DFT results

HgMg2Te4Zn in P3m1, No. 156 by AM05 -> theoretical energy gap 0.77 eV
MnFe14Zn in Cmmm, neutral Fe vacancy (site 4 of 6), 32-atom cell, from the pure elements by GGA-PBEsol -> E_f 2.58 eV
Ba2Ge6NiPt in Amm2, No. 38 by r²SCAN -> density 7.645 g/cm3, nearest-neighbor distance averaged over all atoms 2.642 angstrom, cell parameter a 6.404 angstrom, b 6.429 angstrom, unit-cell parameter c 10.17 angstrom, average distance between Ni and its 5 nearest neighbours 2.438 angstrom
FePt3 in P6_3/mmc, No. 194 by HISS -> electronic DOS in a window of about ±0.4 eV centered on the Fermi energy 0.285 states/eV per atom, largest atomic spin magnetic moment 3.897 Bohr magnetons [experiment: FePt3 (Cu3Au type, Pm-3m): ordered moment 3.3 μB (for Fe, atomically ordered, neutron diffraction)]
anticotunnite Li2O, point defect Pd_Li (3-fold site), 6.25% Pd doping by MGGAC -> total magnetic moment per cell 0.999 Bohr magnetons, largest atomic spin magnetic moment 0.780 Bohr magnetons
Mg6SrZn4 in P-6m2, No. 187, point defect Mg_i^{0}, 33-atom cell, μ_i = μ_i(pure element) by rev-vdW-DF2 (remark: doubtful: it includes the strain energy of another functional's geometry) -> E_f 1.62 eV
CsBeBr3 in Cmc21, Te substituting for Br (next to 2 Be), 1 in 18 by GGA-PBEsol -> total magnetic moment per cell 1 Bohr magnetons, largest atomic spin magnetic moment 0.404 Bohr magnetons
Bi3Ge2SbTe8 in P1, No. 1, point defect Ge_Te^{0} (site 8 of 8), 28-atom cell, μ_i = μ_i(pure element) by rev-vdW-DF2 (remark: doubtful: it includes the strain energy of another functional's geometry) -> E_f 1.83 eV
kesterite-type Cu2GeTe4Zn, point defect Nb_Ge, 1/4 substitution by r2SCAN+rVV10 (remark: doubtful: it includes the strain energy of another functional's geometry) -> ΔE_sub 0.33 eV
BBaS3 in P1, No. 1, point defect V_S^{0} (site 1 of 6), 30-atom cell, μ_i = μ_i(pure element) by PET-OMat-S (machine-learned potential) -> E_f 1.99 eV
Ag4Hg2SiGeSe4Te4 in C2 by LDA (remark: doubtful: it includes the strain energy of another functional's geometry) -> Ag2HgGeSe2Te2–Ag2HgSiSe2Te2 mixing energy (C2 endmembers as reference) 1.036 meV atom⁻¹
AlPSe3 in R3, No. 146, 2D sheet, 2-layer-thick film by r2SCAN+D3(BJ) -> nearest-neighbor distance averaged over all atoms 2.365 angstrom, thickness d from the bottommost to the topmost atom 9.539 angstrom, average spacing between adjacent layers 6.374 angstrom
SrIn6Ga2 in P4/mmm, neutral C interstitial, 36-atom cell by r²SCAN -> largest atomic shift in the host crystal 0.561 angstrom
AuCu5La2 in Amm2, No. 38 by r²SCAN -> heat of formation -0.20 eV atom⁻¹
Ni6Si4Zr in P-6m2, No. 187, point defect Al_Si (6-fold site), 1/12 substitution by HSE -> ΔE_sub 0.34 eV
AsMoP in C2/m, No. 12 by r2SCAN-L -> electronic DOS in a window of about ±0.4 eV centered on the Fermi energy 0.321 states/eV per atom